Calculated properties

compound, symmetry, theory, remark, result
orthorhombic Ca2SiSe4, Cmmm, PET-OMat-S (machine-learned potential), -, "Voigt–Reuss–Hill shear modulus 23.79 GPa; E_VRH 59.30 GPa; Poisson's ratio (Voigt–Reuss–Hill average) 0.246; longitudinal sound velocity vl (polycrystalline) 4.416 km s⁻¹; speed of sound (shear waves, polycrystal) 2.562 km s⁻¹; Debye characteristic temperature from elastic data 279.5 K"
tetragonal Ca2Pb2TeS3, I4/mmm, MACE-MPA-0 (machine-learned potential), -, Voigt–Reuss–Hill shear modulus 19.84 GPa; E_VRH 52.51 GPa; highest Γ-point phonon frequency of the simulation cell 222.0 cm^-1; formation energy referenced to the P4/mmm phases of CaPbTe2 and CaPbS2 61.27 meV per atom; Poisson's ratio (Voigt–Reuss–Hill average) 0.323; longitudinal sound velocity vl (polycrystalline) 3.767 km s⁻¹
monoclinic CaC2N2S2, C2/c, PBEsol, -, "Voigt–Reuss–Hill shear modulus 18.27 GPa; E_VRH 46.01 GPa; Poisson's ratio (Voigt–Reuss–Hill average) 0.259; longitudinal sound velocity vl (polycrystalline) 5.032 km s⁻¹; speed of sound (shear waves, polycrystal) 2.870 km s⁻¹; Debye characteristic temperature from elastic data 371.5 K"
monoclinic MgCd3S2Te2, Cm, PBEsol, -, "Voigt–Reuss–Hill shear modulus 15.21 GPa; E_VRH 41.31 GPa; Poisson's ratio (Voigt–Reuss–Hill average) 0.358; longitudinal sound velocity vl (polycrystalline) 3.727 km s⁻¹; speed of sound (shear waves, polycrystal) 1.753 km s⁻¹; Debye characteristic temperature from elastic data 192.2 K"
AlSe, R-3m, PET-OMat-S+D3(BJ) (machine-learned potential), -, Voigt–Reuss–Hill shear modulus 17.85 GPa; E_VRH 44.39 GPa; Poisson's ratio (Voigt–Reuss–Hill average) 0.243
monoclinic Ga2Ge2O7, C2/m, SevenNet-0 (machine-learned potential), -, "Voigt–Reuss–Hill shear modulus 46.10 GPa; E_VRH 125.6 GPa; Poisson's ratio (Voigt–Reuss–Hill average) 0.362; longitudinal sound velocity vl (polycrystalline) 6.456 km s⁻¹; speed of sound (shear waves, polycrystal) 3.003 km s⁻¹; Debye characteristic temperature from elastic data 443.4 K"
tetragonal Hf4SiP, P4/mcc, PET-OMAD-S (machine-learned potential), -, Voigt–Reuss–Hill shear modulus 79.51 GPa; E_VRH 198.2 GPa; elastic stiffness coefficient c11 232.7 GPa; elastic stiffness coefficient c12 85.29 GPa; elastic stiffness coefficient c13 85.87 GPa; elastic stiffness coefficient c33 195.0 GPa
CaGa2Sn, Pnma, PET-OMAD-S (machine-learned potential), -, "Voigt–Reuss–Hill shear modulus 20.10 GPa; E_VRH 51.69 GPa; Poisson's ratio (Voigt–Reuss–Hill average) 0.286; longitudinal sound velocity vl (polycrystalline) 3.521 km s⁻¹; speed of sound (shear waves, polycrystal) 1.928 km s⁻¹; Debye characteristic temperature from elastic data 225.4 K"
monoclinic In2Pd4SnSbBi2, Cm, PET-OMat-S (machine-learned potential), -, Voigt–Reuss–Hill shear modulus 21.64 GPa; E_VRH 59.51 GPa; highest Γ-point phonon frequency of the simulation cell 174.4 cm^-1; formation energy referenced to the C2/m phases of InPd2SnBi and InPd2SbBi 3.952 meV per atom; Poisson's ratio (Voigt–Reuss–Hill average) 0.375; longitudinal sound velocity vl (polycrystalline) 3.392 km s⁻¹
monoclinic Fe3Al4, C2/m, PET-OMat-S (machine-learned potential), -, "Voigt–Reuss–Hill shear modulus 69.60 GPa; E_VRH 176.4 GPa; Poisson's ratio (Voigt–Reuss–Hill average) 0.268; longitudinal sound velocity vl (polycrystalline) 6.723 km s⁻¹; speed of sound (shear waves, polycrystal) 3.787 km s⁻¹; Debye characteristic temperature from elastic data 527.2 K"
tetragonal CrCo3, I4/mmm, MEAM (force field), -, Voigt–Reuss–Hill shear modulus 63.60 GPa; E_VRH 172.0 GPa; elastic stiffness coefficient c11 263.5 GPa; elastic stiffness coefficient c12 156.1 GPa; elastic stiffness coefficient c13 162.1 GPa; elastic stiffness coefficient c33 257.3 GPa
monoclinic YLuGe2O7, C2, PBEsol, -, Voigt–Reuss–Hill shear modulus 47.70 GPa; E_VRH 127.5 GPa; highest Γ-point phonon frequency of the simulation cell 909.6 cm^-1; formation energy referenced to the C2/m phases of Lu2Ge2O7 and Y2Ge2O7 -2.509 meV per atom; Poisson's ratio (Voigt–Reuss–Hill average) 0.337; longitudinal sound velocity vl (polycrystalline) 5.819 km s⁻¹
orthorhombic WCo5Pt6, Cmmm, PET-OMat-S (machine-learned potential), -, "Voigt–Reuss–Hill shear modulus 106.1 GPa; E_VRH 269.0 GPa; Poisson's ratio (Voigt–Reuss–Hill average) 0.268; longitudinal sound velocity vl (polycrystalline) 4.494 km s⁻¹; speed of sound (shear waves, polycrystal) 2.529 km s⁻¹; Debye characteristic temperature from elastic data 349.6 K"
trigonal InAl2PSb2, P3m1, PET-MAD-S 1.6 (machine-learned potential), -, Voigt–Reuss–Hill shear modulus 27.11 GPa; E_VRH 69.89 GPa; elastic stiffness coefficient c11 90.69 GPa; elastic stiffness coefficient c12 36.12 GPa; elastic stiffness coefficient c13 32.75 GPa; elastic stiffness coefficient c33 113.7 GPa
tetragonal Cs2SCl4Br2, I4/mmm, PET-OMat-S (machine-learned potential), -, Voigt–Reuss–Hill shear modulus 6.57 GPa; E_VRH 16.46 GPa; elastic stiffness coefficient c11 18.27 GPa; elastic stiffness coefficient c12 7.71 GPa; elastic stiffness coefficient c13 7.94 GPa; elastic stiffness coefficient c33 16.09 GPa
SnGe2Si5, P-42m, r2SCAN, -, Voigt–Reuss–Hill shear modulus 58.12 GPa; E_VRH 140.8 GPa; elastic stiffness coefficient c11 139.8 GPa; elastic stiffness coefficient c12 51.50 GPa; elastic stiffness coefficient c13 51.92 GPa; elastic stiffness coefficient c33 140.3 GPa
SnPb2CdTe4, P2/m, PBEsol, -, "Voigt–Reuss–Hill shear modulus 21.96 GPa; E_VRH 57.15 GPa; formation energy referenced to the Cmmm phases of Pb3CdTe4 and Sn3CdTe4 -2.233 meV per atom; Poisson's ratio (Voigt–Reuss–Hill average) 0.301; longitudinal sound velocity vl (polycrystalline) 3.155 km s⁻¹; speed of sound (shear waves, polycrystal) 1.682 km s⁻¹"
trigonal TlCrOsO6, P312, PET-OMat-S (machine-learned potential), -, Voigt–Reuss–Hill shear modulus 22.71 GPa; E_VRH 56.22 GPa; elastic stiffness coefficient c11 152.9 GPa; elastic stiffness coefficient c12 75.12 GPa; elastic stiffness coefficient c13 9.44 GPa; elastic stiffness coefficient c33 15.22 GPa
monoclinic SrGe2Sb2, C2/m, PBEsol, -, "Voigt–Reuss–Hill shear modulus 28.47 GPa; E_VRH 70.96 GPa; Poisson's ratio (Voigt–Reuss–Hill average) 0.246; longitudinal sound velocity vl (polycrystalline) 3.837 km s⁻¹; speed of sound (shear waves, polycrystal) 2.227 km s⁻¹; Debye characteristic temperature from elastic data 243.6 K"
orthorhombic Ta6V2Pd, Immm, PET-OMat-S (machine-learned potential), -, Voigt–Reuss–Hill shear modulus 46.92 GPa; E_VRH 129.9 GPa; highest Γ-point phonon frequency of the simulation cell 217.5 cm^-1; formation energy referenced to the I4/mmm phases of Ta8Pd and V8Pd 21.96 meV per atom; Poisson's ratio (Voigt–Reuss–Hill average) 0.384; longitudinal sound velocity vl (polycrystalline) 4.201 km s⁻¹
trigonal Hf3VAl2C2, P3m1, PET-OMat-S (machine-learned potential), -, Voigt–Reuss–Hill shear modulus 99.61 GPa; E_VRH 242.2 GPa; elastic stiffness coefficient c11 274.1 GPa; elastic stiffness coefficient c12 76.55 GPa; elastic stiffness coefficient c13 77.97 GPa; elastic stiffness coefficient c33 266.2 GPa
tetragonal CsCaHCl2, P4/mmm, PET-MAD-S 1.6 (machine-learned potential), -, Voigt–Reuss–Hill shear modulus 15.81 GPa; E_VRH 39.59 GPa; elastic stiffness coefficient c11 62.56 GPa; elastic stiffness coefficient c12 9.41 GPa; elastic stiffness coefficient c13 13.79 GPa; elastic stiffness coefficient c33 42.48 GPa
monoclinic MgGaAlSe2S2, C2, PBEsol, -, "Voigt–Reuss–Hill shear modulus 20.56 GPa; E_VRH 52.45 GPa; highest Γ-point phonon frequency of the simulation cell 433.8 cm^-1; Poisson's ratio (Voigt–Reuss–Hill average) 0.275; longitudinal sound velocity vl (polycrystalline) 4.353 km s⁻¹; speed of sound (shear waves, polycrystal) 2.424 km s⁻¹"
monoclinic Ni3Ge4, C2/m, PET-OMat-S (machine-learned potential), -, "Voigt–Reuss–Hill shear modulus 54.13 GPa; E_VRH 141.9 GPa; Poisson's ratio (Voigt–Reuss–Hill average) 0.310; longitudinal sound velocity vl (polycrystalline) 5.068 km s⁻¹; speed of sound (shear waves, polycrystal) 2.657 km s⁻¹; Debye characteristic temperature from elastic data 363.4 K"
orthorhombic Sc2ZrNiCu2Ga3, Amm2, PBEsol, doubtful, "Voigt–Reuss–Hill shear modulus 54.56 GPa; E_VRH 142.6 GPa; Poisson's ratio (Voigt–Reuss–Hill average) 0.307; longitudinal sound velocity vl (polycrystalline) 5.352 km s⁻¹; speed of sound (shear waves, polycrystal) 2.826 km s⁻¹; Debye characteristic temperature from elastic data 376.8 K"
V3SeS3, Cm, MACE-MPA-0 (machine-learned potential), -, Voigt–Reuss–Hill shear modulus 56.14 GPa; E_VRH 134.4 GPa; highest Γ-point phonon frequency of the simulation cell 334.6 cm^-1; formation energy referenced to the C2/m phases of V3Se4 and V3S4 4.817 meV per atom; Poisson's ratio (Voigt–Reuss–Hill average) 0.197; longitudinal sound velocity vl (polycrystalline) 5.568 km s⁻¹
tetragonal TiMoC, I41md, PET-OMat-S (machine-learned potential), -, Voigt–Reuss–Hill shear modulus 52.89 GPa; E_VRH 145.7 GPa; elastic stiffness coefficient c11 408.6 GPa; elastic stiffness coefficient c12 134.8 GPa; elastic stiffness coefficient c13 121.1 GPa; elastic stiffness coefficient c33 257.0 GPa
YZnSbO, P4/nmm, PBEsol, -, Voigt–Reuss–Hill shear modulus 25.62 GPa; E_VRH 68.89 GPa; elastic stiffness coefficient c11 169.1 GPa; elastic stiffness coefficient c12 32.87 GPa; elastic stiffness coefficient c13 42.22 GPa
monoclinic Pt2AuCu2Pd3, C2/m, PET-OMAD-S (machine-learned potential), -, Voigt–Reuss–Hill shear modulus 58.59 GPa; E_VRH 160.2 GPa; highest Γ-point phonon frequency of the simulation cell 241.0 cm^-1; formation energy referenced to the I4/mmm phases of Pt2AuCu5 and Pt2AuPd5 -4.501 meV per atom; Poisson's ratio (Voigt–Reuss–Hill average) 0.367; longitudinal sound velocity vl (polycrystalline) 4.300 km s⁻¹
monoclinic TaNbMoP3, Cm, PET-OMat-S (machine-learned potential), -, "Voigt–Reuss–Hill shear modulus 122.4 GPa; E_VRH 303.6 GPa; Poisson's ratio (Voigt–Reuss–Hill average) 0.240; longitudinal sound velocity vl (polycrystalline) 6.589 km s⁻¹; speed of sound (shear waves, polycrystal) 3.855 km s⁻¹; Debye characteristic temperature from elastic data 509.9 K"
monoclinic MgHgTeSe, Pm, PET-OMAD-S (machine-learned potential), -, Voigt–Reuss–Hill shear modulus 11.64 GPa; E_VRH 31.94 GPa; highest Γ-point phonon frequency of the simulation cell 267.9 cm^-1; formation energy referenced to the Pmn21 phases of MgHgTe2 and MgHgSe2 11.43 meV per atom; Poisson's ratio (Voigt–Reuss–Hill average) 0.372; longitudinal sound velocity vl (polycrystalline) 3.126 km s⁻¹
Fe2Ni5, C2/c, MACE-MPA-0 (machine-learned potential), -, "Voigt–Reuss–Hill shear modulus 86.28 GPa; E_VRH 225.2 GPa; Poisson's ratio (Voigt–Reuss–Hill average) 0.305; longitudinal sound velocity vl (polycrystalline) 5.984 km s⁻¹; speed of sound (shear waves, polycrystal) 3.171 km s⁻¹; Debye characteristic temperature from elastic data 471.6 K"